DFT results

N at the coincidence interface of Cu(111) with Mo(110), one solute atom per 1.11 nm², matched at 10:8 surface cells, rotated by 5.3°, Mo strained by 0.3% and -1.7% / DFT-PBEsol (remark: not checked against measurements; an idealized interface, with no sites tried inside the Mo) / segregation energy from an interstitial site in bulk Cu (negative if bound) (most stable site) -2.38 eV
N at the Ta-terminated Cu(111)/B1-TaN(111) coincidence interface, one solute atom per 0.72 nm², matched at 13:9 surface cells, rotated by 13.9°, TaN strained by -2.3% and -2.3% / DFT-PBEsol (remark: not checked against measurements; an idealized interface, with no sites tried inside the TaN; the partner has distorted) / segregation energy from an interstitial site in bulk Cu (negative if bound) (most stable site) -2.74 eV